r²SCAN+rVV10 run on rearranged form of amorphous Al2O3 with OH, 1.11 nm^2 surface supercell (remark: one patch of a glass that a learned potential made) finished: highest occupied state of the slab's upper half relative to the vacuum level = -5.89 eV, E_CBM − E_vac for the slab's top half = -1.68 eV
r²SCAN+rVV10 run on structurally rearranged fluorine-bearing amorphous HfO2 with 0.8 oxygen atoms per square nanometer each replaced by 2 F, 1.20 nm^2 surface supercell (remark: one patch of a glass that a learned potential made) finished: highest occupied state of the slab's upper half relative to the vacuum level = -7.41 eV, E_CBM − E_vac for the slab's top half = -3.14 eV
r²SCAN+rVV10 run on AlN(10-10), with one NH2 on each top Al and one H on each top N, after adsorbing 1.1 HCl per nm², 0.93 nm^2 surface supercell finished: highest occupied state of the slab's upper half relative to the vacuum level = -5.79 eV, E_CBM − E_vac for the slab's top half = -1.69 eV
HSE06//r²SCAN+rVV10 run on structurally rearranged fluorine-bearing amorphous SiO2 with 0.7 oxygen atoms per square nanometer each replaced by 2 F, 1.45 nm^2 surface supercell (remark: one patch of a glass that a learned potential made) finished: highest occupied state of the slab's upper half relative to the vacuum level = -10.14 eV, E_CBM − E_vac for the slab's top half = -1.92 eV
HSE06//r²SCAN+rVV10 run on rearranged form of bare β-Si3N4(0001), after replacing 2 N by 3 O at 4.0 places per nm², 1.50 nm^2 surface supercell (remark: a rebuilt layer, which a real surface needn't reach) finished: highest occupied state of the slab's upper half relative to the vacuum level = -7.58 eV, E_CBM − E_vac for the slab's top half = -1.98 eV
HSE06//r²SCAN+rVV10 run on (010)-oriented β-Ga2O3 with a hydroxylated surface (5.8 terminal and 5.8 bridging OH/nm² before exchange) on which fluorine has displaced 8.7 OH/nm², 1.37 nm^2 surface supercell (remark: a rebuilt layer, which a real surface needn't reach) finished: highest occupied state of the slab's upper half relative to the vacuum level = -9.51 eV, E_CBM − E_vac for the slab's top half = -4.78 eV
HSE06//r²SCAN+rVV10 run on rearranged form of fluorinated rutile TiO2(110), with terminal F and bridging F, 1.15 nm^2 surface supercell (remark: sensitive to the slab's thickness) finished: highest occupied state of the slab's upper half relative to the vacuum level = -10.01 eV, E_CBM − E_vac for the slab's top half = -5.81 eV
r²SCAN+rVV10 run on initially bare amorphous InGaZnO4, after replacing 3.4 O per nm² by S, 1.16 nm² cell (remark: one patch of a glass that a learned potential made) finished: highest occupied state of the slab's upper half relative to the vacuum level = -6.62 eV, E_CBM − E_vac for the slab's top half = -5.37 eV
r²SCAN+rVV10 run on (111) surface of cubic bixbyite In2O3, initially clean, following adsorption of 6.8 HF nm⁻², 1.78 nm^2 surface supercell (remark: a rebuilt layer, which a real surface needn't reach) finished: highest occupied state of the slab's upper half relative to the vacuum level = -6.99 eV, E_CBM − E_vac for the slab's top half = -5.00 eV
r²SCAN+rVV10 run on initially bare GaN(10-10), after adsorbing 1.0 HCl per nm², 0.99 nm² cell finished: highest occupied state of the slab's upper half relative to the vacuum level = -6.34 eV, E_CBM − E_vac for the slab's top half = -4.31 eV